DFT results

| formula | case | method | remark | solution energy (taking up fluorite CeO2 and giving off monoclinic HfO2) [eV per Ce] | vacuum-level step change abs(ΔE$_{vac}$(doped) − ΔE$_{vac}$(undoped)) [eV] |
|---|---|---|---|---|---|
| T-phase (P42/nmc) HfO$_2$ (101) film with 6 layers of metal ions and vacuum on both sides | indexed on a 3.6 × 3.6 × 5.2 Å cell, bare, doped with 1 Ce for Hf per 45 Å² cell, dopants in the middle layers | r²SCAN+rVV10 | not checked against measurements | 0.400 | 0.01 |